Ru<sub>5</sub>TaHf<sub>2</sub>B<sub>2</sub> (P4/mbm) | r2SCAN meta-GGA | ε<sub>2</sub>^inter(0.5 eV) 15 | ε<sub>2</sub>^inter(0.75 eV) 11 | ε<sub>2</sub>^inter(1 eV) 9.3 | ε<sub>2</sub>^inter(1.25 eV) 13 | ε<sub>2</sub>^inter(1.5 eV) 16 | ε<sub>2</sub>^inter(2 eV) 25
Sn<sub>2</sub>Ga<sub>3</sub>RhLa<sub>3</sub> (P-62m) | r2SCAN meta-GGA | B<sub>0</sub> 63 GPa
Sr4BiNTe (Cmcm) | r2SCAN+rVV10 | computed spin-orbit-corrected direct band-gap energy 0.84 eV
Fe<sub>3</sub>Mn (P6<sub>3</sub>/mmc) | r2SCAN meta-GGA | worst-axis resistivity scaling figure of merit ρ<sub>0</sub> × λ 18.0 ×10⁻¹⁶ Ω m² | current spin polarisation P 2 %
C<sub>24</sub>H<sub>44</sub>N<sub>2</sub>O<sub>4</sub> (P-1) | r2SCAN+rVV10 shifted to the HSE06 gap | refractive index extrapolated to infinite wavelength 1.59 | optical permittivity ε<sub>opt</sub> 2.53 | index of refraction at 589 nm 1.61 | long-wavelength birefringence 0.121 | 589 nm birefringence 0.131 | V-number 53
AuAg<sub>2</sub>Pd (I4/mmm) | r2SCAN meta-GGA | number of 4d electrons per palladium atom in filled states 9.5 | E<sub>F</sub>-referenced center of mass of the occupied Pd 4d partial DOS -2.07 eV | number of 4d electrons per silver atom in filled states 9.9 | E<sub>F</sub>-referenced center of mass of the occupied Ag 4d partial DOS -4.46 eV | number of 5d electrons per gold atom in filled states 9.8 | E<sub>F</sub>-referenced center of mass of the occupied Au 5d partial DOS -4.15 eV
MgCdPdO4 (Imma) | r2SCAN meta-GGA | energy offset between the first and second valence bands 0.00 eV
TiBa<sub>3</sub>O<sub>5</sub> (I4/mcm) | r2SCAN meta-GGA | electron effective mass for density of states calculations 1.9 mₑ | effective conduction band density of states (300 K) 6.8e+19 per cm³ | energy of the next conduction band above the lowest one 0.46 eV | effective hole mass 1.4 mₑ | hole DOS mass m<sub>dh</sub> 8.3 mₑ | effective density of states in the valence band at 300 K 6e+20 per cm³
Zn<sub>3</sub>AuIr<sub>2</sub>Y<sub>3</sub> (P-62m) | r2SCAN meta-GGA | computed band gap with SOC 0.00 eV
C<sub>12</sub>H<sub>11</sub>N<sub>5</sub>O<sub>6</sub>S (P-1) | HSE06 hybrid DFT | computed direct gap E<sub>g</sub>^dir 3.20 eV | computed band gap with SOC 3.14 eV
BaMnCm2S5 (I4/mcm) | r2SCAN meta-GGA | average Bader charge of Ba 1.52 e | average Bader charge of Mn 1.16 e | ⟨q<sub>Bader</sub>⟩(Cm) 1.85 e | average Bader charge of S -1.28 e
Sn<sub>5</sub>BiSe<sub>7</sub> (Cmcm) | r2SCAN+rVV10 | worst-axis resistivity scaling figure of merit ρ<sub>0</sub> × λ 60.7 ×10⁻¹⁶ Ω m²
InSrAs (P3m1) | r2SCAN+rVV10 shifted to the HSE06 gap | refractive index extrapolated to infinite wavelength 3.56 | optical permittivity ε<sub>opt</sub> 12.7 | index of refraction at 589 nm 4.50 | long-wavelength birefringence 0.038 | 589 nm birefringence 0.433 | optical absorption edge at 1 μm⁻¹ (direct transitions only) 0.74 eV
CsBrF (I4/mmm) | r2SCAN+rVV10 | electron effective mass for density of states calculations 2.0 mₑ | effective conduction band density of states (300 K) 7.2e+19 per cm³ | energy of the next conduction band above the lowest one 2.48 eV | effective hole mass 3.1 mₑ | hole DOS mass m<sub>dh</sub> 9.5 mₑ | effective density of states in the valence band at 300 K 7.3e+20 per cm³
Y4N2Te3 (Pnna) | r2SCAN+rVV10 | energy offset between the first and second valence bands 0.15 eV
Au<sub>2</sub>Cl<sub>13</sub> (P-1) | r2SCAN+rVV10 | heat of formation -0.29 eV/atom
PdCdK<sub>2</sub>O<sub>4</sub> (P2/m) | r2SCAN meta-GGA | volume per atom 14.0 Å3/atom
tetragonal SmCr$_{2}$Si$_{2}$ (I4/mmm) | r2SCAN meta-GGA (remark: 4f moments left out) | volume scaling exponent of the magnetic moment 0.95 | B 99.0 GPa
Ir<sub>4</sub>NbY<sub>2</sub>Si<sub>3</sub> (P-4m2), 193Ir Mössbauer parameters | r2SCAN meta-GGA | ⟨δ⟩ relative to Ir metal 0.83 mm/s
Tl2TbBiSe4 (P2/m) | r2SCAN+rVV10 | hole effective mass at 7° from the c* axis 0.24 mₑ | hole effective mass perpendicular to that direction 0.49 mₑ
IrYSi<sub>2</sub> (Cmcm) | r2SCAN meta-GGA | ε<sub>2</sub>^inter(3 eV) 9.7 | ε<sub>2</sub>^inter(5 eV) 8.0
YbAtF (P4/nmm) | HSE06 hybrid DFT | computed direct gap E<sub>g</sub>^dir 2.66 eV | computed band gap with SOC 2.01 eV | computed spin-orbit-corrected direct band-gap energy 2.03 eV
Ce2WMoN6 (P21/c) | r2SCAN meta-GGA | electronic density of states at the Fermi level N(E<sub>F</sub>) 0.55 per eV per atom
MgCl<sub>2</sub>·H<sub>2</sub>O (Pnma) | r2SCAN+rVV10 | bulk-to-shear modulus ratio 3.63 | speed of sound (longitudinal) 4.24 km s⁻¹ | speed of sound (transverse waves) 1.90 km s⁻¹ | average acoustic velocity 2.15 km s⁻¹ | T<sub>Debye</sub> 260 K | glass limit of κ<sub>lat</sub> 0.74 W/(m K)